Calculated properties

Formula; Space group; Functional; Result
strontium chromium nitride (Sr3CrN4); Pnma; r2SCAN; "hole mass (along a) 1.5 m_e; hole mass (along b) 1.6 m_e; hole mass (along c) 13 m_e"
CoCu2HoRa2O7; Pmmm; r²SCAN+U; "hole mass (along b) 0.38 m_e; hole mass (along a) 0.39 m_e"
TlAu(IO3)4; C2; r2SCAN; "hole mass (at 6° from [101]) 1.1 m_e; hole mass (at 22° from [10−1]) 2.2 m_e; hole mass (along b) 7.4 m_e"
MnB2O4; C2/c; r²SCAN+U; "hole mass (along b) 2.3 m_e; hole mass (at 2° from [10−1]) 4.6 m_e; hole mass (at 23° from the normal to the ab plane) 8.2 m_e"
lithium yttrium sulfide (Li5YS4); Immm; r2SCAN; "hole mass (along b) 0.26 m_e; hole mass (along a) 1.1 m_e; hole mass (along c) 6.0 m_e"
rubidium erbium yttrium selenide (Rb3ErY2Se6); C2/m; r²SCAN+rVV10; "hole mass (along a) 0.53 m_e; hole mass (along b) 0.53 m_e; hole mass (normal to the ab plane) 3.5 m_e"
rubidium thallium tin iodide (RbTlSnI4); I4mm; r²SCAN+rVV10; hole mass (in the ab plane) 0.078 m_e
AlCuTeS; Cc; r2SCAN; "hole mass (at 14° from the normal to the bc plane) 0.28 m_e; hole mass (along b) 0.99 m_e; hole mass (at 14° from c) 2.2 m_e"
europium aluminum hydride (EuAlH5); P2_12_12_1; r2SCAN; "hole mass (along b) 3.5 m_e; hole mass (along a) 5.5 m_e; hole mass (along c) 5.9 m_e"
Li5SbSe4; Immm; r2SCAN; "hole mass (along a) 0.25 m_e; hole mass (along b) 0.32 m_e"
lanthanum yttrium scandium oxide (La3YSc4O12); Pm; r2SCAN; "hole mass (at 5° from c) 2.6 m_e; hole mass (along b) 3.0 m_e; hole mass (at 5° from the normal to the bc plane) 5.3 m_e"
potassium titanium fluoride (KTiF4); Pnma; r²SCAN+U; "hole mass (along c) 17 m_e; hole mass (along b) 20 m_e"
NaSr3Cl7; Cmcm; r²SCAN+rVV10; "hole mass (along b) 0.59 m_e; hole mass (along c) 11 m_e"
NiTeO3; Pnma; r²SCAN+U; "hole mass (along a) 1.4 m_e; hole mass (along b) 3.4 m_e; hole mass (along c) 3.5 m_e"
Ac2ScCrO6; P21/c; r²SCAN+U; "hole mass (normal to the ab plane) 3.4 m_e; hole mass (along b) 6.8 m_e; hole mass (along a) 6.8 m_e"
NpCm2O6; P-3m1; r2SCAN; "hole mass (in the ab plane) 6.5 m_e; hole mass (along c) 20 m_e"
sodium cadmium gallium telluride (NaCd2GaTe4); I-42m; r²SCAN+rVV10; "hole mass (in the ab plane) 0.70 m_e; hole mass (along c) 0.35 m_e"
strontium titanium niobium oxide (Sr4Ti3Nb2O15); R-3m; r2SCAN; "hole mass (in the ab plane) 2.1 m_e; hole mass (along c) 2.6 m_e"
SnSe2; R-3m; r²SCAN+rVV10; "hole mass (in the ab plane) 0.90 m_e; hole mass (along c) 0.46 m_e"
CaMn2O2(PO4)2; Fddd; r²SCAN+U; "hole mass (along b) 0.89 m_e; hole mass (along c) 1.4 m_e; hole mass (along a) 2.8 m_e"
Ba8Bi4H2O; I4/mmm; r²SCAN+rVV10; "hole mass (in the ab plane) 0.27 m_e; hole mass (along c) 13 m_e"
HfNa2Se2S; C2/m; r2SCAN; "hole mass (along a) 0.36 m_e; hole mass (along b) 1.8 m_e; hole mass (normal to the ab plane) 2.2 m_e"
HfNpN2Te; P2_1/m; r2SCAN; "hole mass (along b) 0.33 m_e; hole mass (at 7° from [101]) 0.92 m_e; hole mass (at 13° from [10−1]) 6.4 m_e"
Na3P3O6N3H3·H2O; C2; r2SCAN; "hole mass (at 14° from the normal to the ab plane) 12 m_e; hole mass (along b) 24 m_e"
protactinium molybdenum sulfide (PaMo6S8); R-3; r2SCAN; "hole mass (in the ab plane) 3.0 m_e; hole mass (along c) 3.0 m_e"
NaCaHoBr6; P-31c; r²SCAN+rVV10; "hole mass (in the ab plane) 6.5 m_e; hole mass (along c) 0.75 m_e"
In2VO5; Pna21; r²SCAN+U; "hole mass (along c) 3.5 m_e; hole mass (along a) 4.3 m_e; hole mass (along b) 23 m_e"
cesium gold phosphide (Cs5AuP2); P6_3/mmc; r²SCAN+rVV10; "hole mass (in the ab plane) 1.7 m_e; hole mass (along c) 0.83 m_e"
zinc nickel iridium oxide (Zn2NiIrO6); P2_1/c; r²SCAN+U; "hole mass (along b) 2.7 m_e; hole mass (at 17° from a) 4.5 m_e; hole mass (at 17° from the normal to the ab plane) 7.6 m_e"
calcium bismuth iron oxide (CaBiFeO5); P2_1/c; r²SCAN+U; "hole mass (along b) 8.7 m_e; hole mass (at 12° from c) 8.8 m_e; hole mass (at 12° from the normal to the bc plane) 27 m_e"
sodium cadmium scandium fluoride (NaCdScF6); P4_2nm; r2SCAN; hole mass (in the ab plane) 3.6 m_e
ScGeMoO6; P4_2nm; r²SCAN+U; "hole mass (in the ab plane) 9.0 m_e; hole mass (along c) 4.3 m_e"